KPbLaF6 (Imm2, orthorhombic) by DFT (r2SCAN) => calculated bandgap energy 5.65 eV
SrAlH5 (Ama2, orthorhombic) by hybrid DFT (HSE06) => calculated bandgap energy 4.27 eV
K3TeCl (Pnma, orthorhombic) by hybrid DFT (HSE06) => calculated bandgap energy 2.80 eV
ZrNBr (zirconium nitride bromide) (Pmmn, orthorhombic) by r2SCAN+D4 => calculated bandgap energy 2.22 eV
Tl3AsS4 (Pnma) by hybrid DFT (HSE06) => calculated bandgap energy 2.18 eV; vs lab value: band gap 1.8 eV
NaLi2TaSe4 (P-42m) by hybrid DFT (HSE06) => calculated bandgap energy 3.43 eV
Cs2Ba2Mg3(CO3)6 (R-3) by HSE06+D3 => calculated bandgap energy 5.52 eV
NaScSe2 (R-3m) by hybrid DFT (HSE06) => calculated bandgap energy 2.21 eV